normal spinel magnesium aluminium oxide, substitutional Nb on the Mg site (Nb_Mg) by DD-RSH-CAM => shortest Nb–O separation, defect charge 0 2.01 Å, displacement of Nb from the lattice site in charge state 0 0.28 Å, shortest Nb–O separation, defect charge -1 1.99 Å, displacement of Nb from the lattice site in charge state -1 0.30 Å, shortest Nb–O separation, defect charge -2 1.99 Å, displacement of Nb from the lattice site in charge state -2 0.43 Å